DFT results

HSE06 on r²SCAN geometries run on amorphous In-Zn oxide (In:Zn = 2:1), In atom (bonded to 5 O and 1 H; to 5 O without the defect; 1.93 Å from the defect) at an O vacancy with one H 2.5 Å away (charge -1; as H on metal; the missing O was bonded to 4 In; the metals nearest to the vacant site are In at 1.6 Å, In at 1.9 Å, In at 2.4 Å, In at 2.6 Å and Zn at 3.6 Å) (remark: such values missed their lab check, which had only other elements; a learned potential made the glass; it may ionize in a larger cell; metals trap two of the electrons, and in HSE06 such forms are almost never as stable as charge +1) finished: ¹¹⁵In nuclear quadrupole coupling constant (C_Q) = 209 MHz
r2SCAN meta-GGA run on low-density a-InGaZnO4 (ρ = 5.53 g/cm³), In atom (bonded to 6 O; 3.41 Å from the defect) at an O vacancy with one H 2.7 Å away (charge -1; as H on metal; the missing O was bonded to 1 Ga and 2 Zn; the metals nearest to the vacant site are Ga at 1.4 Å, Zn at 1.8 Å, Ga at 2.9 Å, Zn at 3.4 Å and Ga at 3.7 Å) (remark: such values missed their lab check, which had only other elements; a learned potential made the glass; metals trap two of the electrons, and in HSE06 such forms are almost never as stable as charge +1) finished: ¹¹⁵In nuclear quadrupole coupling constant (C_Q) = 140 MHz, quadrupole asymmetry parameter η = 0.21